| Crystal | System | Method | Result |
|---|---|---|---|
| transition state of the gas-phase abstraction Ru(CH2CHCHCH2)(PhEt) + NH2 → Ru(cyclo[C(CH2CH2)CHCHCHCHCH])(CH2CHCHCH2) + NH3 | doublet path; PhEt: ethylbenzene | ωB97X-D3(BJ) | magnitude of the imaginary frequency 1853 cm-1; total Hirshfeld charge on the first reactant's atoms 0.09 e; net spin population on the first reactant's atoms 0.49 |
| the transition state of the gas-phase protolysis VOCl3 + CH3OH → VO(CH3O)Cl2 + HCl | singlet path | ωB97X-D3(BJ) | magnitude of the imaginary frequency 747 cm-1; total Hirshfeld charge on the first reactant's atoms -0.09 e |
| the transition state of the gas-phase protolysis W(NH2)2Cl4 + NH3 → W(NH2)3Cl3 + HCl | singlet path, step 1 of 2 | ωB97X-D3(BJ) | magnitude of the imaginary frequency 75 cm-1; total Hirshfeld charge on the first reactant's atoms -0.22 e |
| saddle point for the gas-phase SiClI(CH₃)₂ + HI → SiClI₂CH₃ + CH₄ protonolysis reaction | singlet PES | ωB97X-D3(BJ) | magnitude of the imaginary frequency 354 cm-1; Si-H distance (additional bond between the two reactants) 1.81 Å; Si-H Mayer bond order (additional bond between the two reactants) 0.20; total Hirshfeld charge on the first reactant's atoms 0.29 e |
| transition state of the gas-phase oxidative addition Ru(PhEt) + HF → RuH(PhEt)F | triplet path; PhEt: ethylbenzene | ωB97X-D3(BJ) | magnitude of the imaginary frequency 1042 cm-1; total Hirshfeld charge on the first reactant's atoms 0.25 e; net spin population on the first reactant's atoms 1.84 |
| TS for the homogeneous vapor-phase exchange of ligands that converts RhF₆ and SiCl₄ into RhClF₅ and SiCl₃F | quartet path, step 1 of 2 | ωB97X-D3(BJ) | magnitude of the imaginary frequency 40 cm-1; F-Si distance (additional bond between the two reactants) 1.84 Å; F-Si Mayer bond order (additional bond between the two reactants) 0.60; total Hirshfeld charge on the first reactant's atoms -0.05 e; net spin population on the first reactant's atoms 1.99 |
| the transition state of the gas-phase ligand exchange GaH2(C2H5) + SiH4 → GaH3 + SiH3CH2CH3 | singlet path | ωB97X-D3(BJ) | magnitude of the imaginary frequency 419 cm-1; Ga-Si distance (additional bond between the two reactants) 2.60 Å; Ga-Si Mayer bond order (additional bond between the two reactants) 0.34; total Hirshfeld charge on the first reactant's atoms 0.03 e |
| first-order saddle point along the gas-phase silylation pathway from IrCl(CO)₃ + Si₂Cl₆ to Ir(SiCl₃)(CO)₃ + SiCl₄ | singlet channel, step 1 out of 2 | ωB97X-D3(BJ) | magnitude of the imaginary frequency 86 cm-1; total Hirshfeld charge on the first reactant's atoms 0.26 e |